Calculated properties

| Crystal | Space group | measured | Method | Remark | Enthalpy of formation [eV per atom] |
|---|---|---|---|---|---|
| Cl4 Li2 Mg1 | Cmmm, No. 65 | - | PET-OMat-S (machine-learned potential) | - | -2.00 |
| Al1 Ga2 P2 Sb1 | Imm2, No. 44 | - | PBEsol | - | -0.30 |
| Ag1 Au2 In1 | P4/mmm, No. 123 | - | AM05 | - | -0.11 |
| Ba1 O6 Pb2 Sr1 | I-42m, No. 121 | - | HSE06 | - | -1.68 |
| Li1 Lu1 Zn1 | P-62m, No. 189 | - | HSE06 | - | -0.16 |
| Al2 O6 Sr3 | I4/mmm, No. 139 | Al2 O6 Sr3 (Pa-3): formation enthalpy -3.3398 eV/atom (298 K) | WC | doubtful: it includes the strain energy of another functional's geometry | -3.00 |
| Ni2 Sn1 | P4/nmm, No. 129 | - | r²SCAN | - | -0.11 |
| Li2 P1 Rb1 S4 | I-42m, No. 121 | - | SOGGA | - | -0.95 |
| In1 La1 Si1 Sn1 | Pmmm, No. 47 | - | LDA | - | -0.46 |
| K5 Li1 O2 Po1 | P4/mmm, No. 123 | - | r²SCAN+D3(BJ)-ATM | - | -1.28 |
| Cu1 Lu1 S3 Sr1 | Cmcm, No. 63 | - | PBEsol | - | -1.74 |
| Hg1 Mg3 Se8 Zn4 | P3m1, No. 156 | - | r²SCAN | - | -0.98 |
| Ca1 Mg1 N2 Rh2 | Fmmm, No. 69 | - | AM05 | - | -0.52 |
| Cu1 Mg1 Pd2 | P4/mmm, No. 123 | - | HSE06 | - | -0.62 |
| Co1 Pt1 Si4 | R-3m, No. 166 | - | r²SCAN | - | -0.44 |
| La2 Mg1 O6 Si1 | R-3, No. 148 | - | r²SCAN | - | -3.44 |
| stannite Ag₂CdSnS₄ | - | Ag2CdSnS4 (phase not stated): formation enthalpy -383.3 kJ/mol, or -0.4966 eV/atom (298 K) | HSE06 | - | -0.44 |
| KNa3N4Cl2 | Cm | - | PET-MAD-S 1.6 (machine-learned potential) | - | -0.92 |
| Ba1 S4 Sr1 Zr1 | P2₁/m, No. 11 | - | MACE-MPA-0 (machine-learned potential) | - | -1.83 |
| KRb3Sr4Bi3As | I4mm | - | HSE06 | - | -0.80 |
| Al2 Au1 Pt3 Y2 | P3m1, No. 156 | - | TM | doubtful: it includes the strain energy of another functional's geometry | -0.98 |
| Cs1 F6 Ge1 Li1 | P312, No. 149 | - | optB88-vdW | - | -2.94 |
| Bi3SbS4F4 | Pm | - | PET-MAD-S 1.6+D3(BJ) (machine-learned potential) | - | -1.44 |
| H2 La1 O2 Y1 | P-4m2, No. 115 | - | MS1 | - | -2.39 |
| ordered PbGe₀.₅Si₄.₅ | P3m1, No. 156 | - | WC | doubtful: it includes the strain energy of another functional's geometry | 0.23 |
| Br2 Pb2 Te1 | R-3m, No. 166 | - | optB88-vdW | - | -0.93 |
| Ba2 Hf1 S4 | I4/mmm, No. 139 | - | LDA | - | -2.09 |
| Be1 Cd3 Se1 Te3 | R3m, No. 160 | - | PBEsol | - | -0.31 |
| Pd1 Si1 | Cmcm, No. 63 | Pd1 Si1 (Pnma): formation enthalpy -57.8 kJ/mol | optB88-vdW | - | -0.30 |
| Bi1 Cu1 In1 | P6₃mc, No. 186 | - | optB88-vdW | - | 0.17 |
| LiBeAs | P63/mmc | - | r²SCAN | - | -0.57 |
| Au1 Cu1 La1 Pd1 | Pmmm, No. 47 | - | LDA | - | -0.29 |